Formula  Symmetry  Case  Method  Remark  Result
Ta2ZrTiN4  Cmmm  -  PET-MAD-S 1.6 (machine-learned potential)  without LO-TO splitting  top optical phonon 542 cm⁻¹
Zn2HfO4  Fd-3m  -  PET-MAD-S 1.6 (machine-learned potential)  without LO-TO splitting  top optical phonon 764 cm⁻¹
HfVI6  C2/m  (0001) in-plane biaxial strain of +1.5%  HSEsol  -  net moment 0.00 μB per atom
ScGaAl2N4  P-42m  +1.5% biaxial strain in the (001) plane  PBEsol  -  calculated smallest direct gap 3.223 eV
BaIn2  Fd-3m  -  PBEsol  -  bulk modulus 39 GPa
YCoH6  R-3m  -  SevenNet-l3i5 (machine-learned potential)  -  elastic constant C44 20.28 GPa; Poisson's ratio (Hill average) 0.356; longitudinal speed of sound in a polycrystal 5.504 km/s; transverse speed of sound in a polycrystal 2.604 km/s; elastic Debye temperature 449.4 K
AgAu2Al  P6_3/mmc  -  HSE06  -  volume 17.9 Å³ per atom
Ni2GeSi  Pmn21  -  PBEsol  -  volume 12.4 Å³ per atom
HgInAlTe4  I-4  -  DD-RSH-CAM  -  calculated smallest direct gap 1.650 eV
Mo3S3Se2Te  P3m1  +1.6% strain along the [1-100] axis, no transverse cell relaxation  HSE06+D3(BJ)  -  calculated band gap 0.00 eV
Ti2ZnN MAX phase  -  (0001) in-plane biaxial strain of -1%  r2SCAN  -  density of states within about 0.2 eV of the Fermi level 0.535 states/eV per atom; energy relative to the unstrained cell 2.915 meV/atom; mean in-plane stress, positive in tension -3.234 GPa
Lu3C2  P-3m1  -  MS-B86bl  -  density of states within about 0.2 eV of the Fermi level 0.492 states/eV per atom
Ti3Ir2Pd  P4/mmm  -  SevenNet-0 (machine-learned potential)  -  energy of formation -0.81 eV per atom
BaMnGa2Ge  P4/mmm  +1.2% biaxial strain in the (100) plane  r2SCAN  -  volume 21.3 Å³ per atom
Ca3ZnN2O  P4/mmm  -  r2SCAN  -  mean electron mass 1.03 electron masses
Sr2Au3Si  Pmm2  -  PET-MAD-S 1.6 (machine-learned potential)  -  highest zone-centre vibration of the computed cell 335.4 cm⁻¹
BaIrSiO6  P312  -  PBEsol+SOC  -  density of states within about 0.2 eV of the Fermi level 0.584 states/eV per atom; largest spin moment on one atom 0.164 μB; largest orbital moment on one atom, in size 0.023 μB
Mg3HgTe4  P-43m  -  r2SCAN  -  Poisson's ratio (Hill average) 0.341; longitudinal speed of sound in a polycrystal 3.444 km/s; transverse speed of sound in a polycrystal 1.694 km/s; elastic Debye temperature 174.5 K
BaCaSi4  C222_1  -  HISS  -  volume 23.2 Å³ per atom
Ga2Al3As3Sb2  Imm2  -  PBEsol  -  calculated band gap 0.67 eV
LuInOSe2  P4/nmm  -  MACE-MPA-0 (machine-learned potential)  -  bulk modulus 68 GPa
Ti3Mo2  R-3m  -  optB88-vdW  -  volume 16.2 Å³ per atom
K2AgAuH6  I4/mmm  -  HSE06  -  volume 15.1 Å³ per atom
Nb2SnS3Se3  P3m1  -  rVV10  -  lowest optical phonon at the zone centre (negative if imaginary) 24.14 cm⁻¹
Se2PtS6  C2/m  -  HSE12s  -  calculated band gap 1.28 eV
KNaTeBr2Cl4  C2  -  r2SCAN  -  energy of formation -1.32 eV per atom
chromium diarsenide  C2/m  -  OFR2  -  volume 15.0 Å³ per atom
YAsV2O8  I-4m2  -  HSE06  -  mean electron mass 1.42 electron masses
MgZn3S2Se2  R3m  -  DD-r2SCANH  -  calculated smallest direct gap 3.247 eV
AgZn2Ga  R3m  -  RPA@r2SCAN  -  energy of formation -0.01 eV per atom
HfNb  Fd-3m  -  HSE06  -  density of states within about 0.2 eV of the Fermi level 1.285 states/eV per atom; mean Fermi velocity 4.637 10⁵ m/s
Na4GaBr5  I4/m  -  PET-OMat-S (machine-learned potential)  -  bulk modulus 19 GPa